Calculated properties

When In2AgZrTh4 [I4/mcm] is calculated with DFT-r2SCAN, the K0 is 77 GPa.
When LiGeB6 [Cmce] is calculated with DFT-PBEsol, the rigidity modulus is 132 GPa and the Young's modulus is 310 GPa.
When a TcMo3V4(201) slab [Pmmm] is calculated with DFT-r2SCAN, the specific surface energy is 2.91 J/m2.
We ran DFT-r2SCAN on TiHf3Y3N8 [R-3m] and found that its net magnetic moment μ is 0.00 μB/atom.
We ran r2SCAN, against HSE06's band edges on interstitial H in lanthanum vanadate [I41/a] and found that its donor transition level below the conduction band minimum is 1.42 eV, its EA − EV is 4.64 eV, its distance of the deepest charge transition level from the closer band edge is 1.42 eV and its formation energy of H_i⁺ at the VBM relative to H2 gas is -1.88 eV.
When GaMnO3 [Ibca] is calculated with DFT-r2SCAN, the ΔHf is -2.07 eV atom⁻¹.
We ran DFT-r2SCAN on CuBaSb [P63/mmc] and found that its ρ is 6.11 g/cm^3, its decomposition energy (negative if stable) is -19 meV per atom, its atomization energy per atom is 3.67 eV atom⁻¹ and its N(EF) is 0.05 per eV per atom.
When Ti3CoLa3SrO12 [P1] is calculated with DFT-r2SCAN, the net magnetic moment μ is 0.03 μB/atom.
We ran DFT-r2SCAN on Al2GaGeSiAs3 [R3m] and found that its volume per atom is 22.5 Å3/atom.
When AlInZnCdAs2S2 [P21] is calculated with DFT-r2SCAN, the rigidity modulus is 30 GPa and the Young's modulus is 77 GPa.
When SbBO3 [P21/c] is calculated with DFT-r2SCAN, the rigidity modulus is 17 GPa and the Young's modulus is 41 GPa.
When K2Cu7ZnS6 [Cmm2] is calculated with DFT-r2SCAN, the volume per atom is 17.6 Å3/atom.
We ran r2SCAN+U on WNbGaO6 [Cc] and found that its rigidity modulus is 45 GPa and its Young's modulus is 115 GPa.
We ran DFT-r2SCAN on Ca3Sc2Si3O12 [Ia-3d] and found that its ΔHf is -3.46 eV atom⁻¹.
When ZrIrSb [F-43m] is calculated with DFT-r2SCAN, the ρ is 10.61 g/cm^3 and the atomization energy per atom is 6.23 eV atom⁻¹.
We ran DFT-HSE06 on SrC2O2N2 [R3c] and found that its net magnetic moment μ is 0.00 μB/atom.
We ran DFT-r2SCAN on the (100) surface of Sm3ReO8 [P21/c] and found that its specific surface energy is 0.78 J/m2.
When BeReCN [P63mc] is calculated with DFT-r2SCAN, the volume per atom is 8.9 Å3/atom.
When Ga7Ir3Nb20 [Pm] is calculated with DFT-r2SCAN, the rigidity modulus is 85 GPa and the Young's modulus is 223 GPa.
When AlGa3O6 [Pna21] is calculated with r2SCAN+rVV10, the decomposition energy (negative if stable) is 15 meV per atom.
When Zn3HgO4 [Pmn21] is calculated with DFT-HSE06, the net magnetic moment μ is 0.00 μB/atom.
When Ga2NiCa [Cmcm] is calculated with DFT-r2SCAN, the rigidity modulus is 40 GPa and the Young's modulus is 100 GPa.
We ran DFT-r2SCAN on an isolated Ge impurity in NiFe3Si4 [R3] and found that its solution energy of Ge on the Si site is 0.61 eV, its Si-site substitutional solution enthalpy of Ge at solute saturation is 0.61 eV and its misfit volume of substitutional germanium on the silicon sublattice is 2.8 Å3.
When an In3Sc8Ca3S16(0001) slab [R-3m] is calculated with r2SCAN+rVV10, the specific surface energy is 0.20 J/m2.